{"formula": "rhodium silicide", "sg": "Pnma, no. 62", "case": "vacancy-assisted La migration, on Si's site, paired with a vacancy of Si, axes b < a < c, rich limits set by the pure elements or spontaneous vacancies, ignoring other compounds", "xc": "r²SCAN", "remark": "this method missed its lab check; may not be converged with the cell's size; diffusion in real samples may be far faster", "activation energy of diffusion with equilibrium vacancies, Rh-rich [eV]": 1.45, "activation energy of diffusion with equilibrium vacancies, Si-rich [eV]": 3.14}
{"formula": "titanium nitride", "sg": "Fm3̄m, no. 225", "case": "vacancy-assisted Sb migration, on Ti's site, paired with a vacancy of Ti, rich limits set by the pure elements or spontaneous vacancies, ignoring other compounds", "xc": "optB86b-vdW on r²SCAN geometries", "remark": "the same calculation in r2SCAN missed its lab check; diffusion in real samples may be far faster", "activation energy of diffusion with equilibrium vacancies, Ti-rich [eV]": 5.87, "activation energy of diffusion with equilibrium vacancies, N-rich [eV]": 3.36}
{"formula": "Ti₂AlN", "sg": "P6₃/mmc, no. 194", "case": "vacancy-assisted Fe migration, on Al's site, paired with a vacancy of Al", "xc": "r²SCAN", "remark": "this method missed its lab check; diffusion in real samples may be far faster", "activation energy for diffusion including the vacancy formation energy relative to bulk aluminum [eV]": 4.12}
{"formula": "Nb₄N₃", "sg": "I4/mmm, no. 139", "case": "vacancy-assisted Re migration, on Nb's site, paired with a vacancy of Nb, rich limits set by the pure elements or spontaneous vacancies, ignoring other compounds", "xc": "RPBE on r²SCAN geometries", "remark": "the same calculation in r2SCAN missed its lab check; diffusion in real samples may be far faster", "activation energy of diffusion with equilibrium vacancies, Nb-rich [eV]": 4.69, "activation energy of diffusion with equilibrium vacancies, N-rich [eV]": 3.32}
{"formula": "iridium monosilicide", "sg": "Pnma, no. 62", "case": "vacancy-assisted Pd migration, on Si's site, paired with a vacancy of Si, axes b < a < c, rich limits set by the pure elements or spontaneous vacancies, ignoring other compounds", "xc": "r²SCAN", "remark": "this method missed its lab check; an upper bound; diffusion in real samples may be far faster", "activation energy of diffusion with equilibrium vacancies, Ir-rich [eV]": 2.36, "activation energy of diffusion with equilibrium vacancies, Si-rich [eV]": 3.83}
{"formula": "Ni2Si", "sg": "Pnma", "case": "Sb migration by the vacancy mechanism, starting from Sb on Ni's site and a vacancy of Ni, whose lowest pair has Sb moved to Si's site, axes b < a < c, rich limits set by the pure elements or spontaneous vacancies, ignoring other compounds", "xc": "optB86b-vdW on r²SCAN geometries", "remark": "the same calculation in r2SCAN missed its lab check; an upper bound; diffusion in real samples may be far faster", "activation energy of diffusion with equilibrium vacancies, Ni-rich [eV]": 1.94, "activation energy of diffusion with equilibrium vacancies, Si-rich [eV]": 1.14}
{"formula": "Mo3Al", "sg": "Pm-3n", "case": "Sn migration by the vacancy mechanism, on Mo's site, paired with a vacancy of Mo, rich limits set by the pure elements or spontaneous vacancies, ignoring other compounds", "xc": "PBEsol on r²SCAN geometries", "remark": "the same calculation in r2SCAN missed its lab check; an upper bound; diffusion in real samples may be far faster", "activation energy of diffusion with equilibrium vacancies, Mo-rich [eV]": 5.81, "activation energy of diffusion with equilibrium vacancies, Al-rich [eV]": 5.49}
{"formula": "RuAl", "sg": "Pm-3m", "case": "Y migration by the vacancy mechanism, on Al's site, paired with a vacancy of Al, rich limits set by the pure elements or spontaneous vacancies, ignoring other compounds", "xc": "RPBE on r²SCAN geometries", "remark": "the same calculation in r2SCAN missed its lab check; a structure wasn't relaxed in its final electronic state; an upper bound; the vacancy wasn't relaxed in its final electronic state; diffusion in real samples may be far faster", "activation energy of diffusion with equilibrium vacancies, Ru-rich [eV]": 4.95, "activation energy of diffusion with equilibrium vacancies, Al-rich [eV]": 6.22}